Calculated properties

formula, case, functional, remark, result
amorphous oxide with a metal composition of In:Ga:Zn = 3:1:2, "mean spectrum of 8 random O atoms, sample 1, generated by quenching, no defect introduced, smeared by 1 eV, energy axis anchored to the peak position measured for ZnO", r2SCAN with a full core hole, such values missed their lab check; a learned potential made the glass, rising-edge energy at 0.25 Mb in the O K-edge absorption spectrum 531.58 eV; O K-edge XAS centroid (528–548 eV) 538.38 eV; O K-edge NEXAFS peak position (1st of 2) 533.5 eV; position of the 2nd of 2 oxygen K-edge absorption peaks 536.9 eV
one N2 molecule on free-standing monolayer 1H-MoS2 with one S vacancy in the upper face, chemisorbed, r2SCAN+rVV10, "one such state, which may not be the lowest", maximal single-atom displacement in the host sheet 0.07 Å; M_tot (spin) 2 Bohr magnetons
"O-transfer step from adsorbed CCCHCHCHCO to the Cu(111) surface, CCCHCHCHCO* → CCHCHCHCC* + O*", -, harmonic transition-state theory on rev-vdW-DF2, this method missed its lab check on barriers, lg(k_fwd/s⁻¹) at 200 °C -1.2; lg(k_fwd/s⁻¹) at 300 °C 0.9; lg(k_fwd/s⁻¹) at 400 °C 2.3; base-10 logarithm of the per-site reverse rate constant in s⁻¹ at 300 °C and unit coverages 5.2
rutile TiO₂ supercell (8 formula units) with 1 Zr substituting for Ti, "(110) epi film, biaxial strain 0%, SG C2/m, ideal rutile axes a ≤ b", PBEsol on r2SCAN+rVV10 geometries, this method missed its lab check; for one orientation of the dopants, electronic dielectric constant along a 6.83; bb component of the electronic dielectric tensor 6.83; ε^∞_cc 8.14